Crystal  Space group  Case  Theory  Remark  Result
vanadium(III) nitride  P-6m2, #187  interstitial Re (Re_i)  PBEsol on r2SCAN geometries  not checked against measurements; it pushes an atom of V off its site  Re defect formation energy (reference: elemental bulk Re) 11.61 eV
Al(CH3CH(CH2)CH3)Cl adsorbed on Al/Cu-terminated θ-CuAl2(101)  -  -  r2SCAN+rVV10//rev-vdW-DF2  the same calculation in rev-vdW-DF2 missed its lab check  E_f (vs. Al(s), CH4(g), HCl(g), H2(g)) 0.62 eV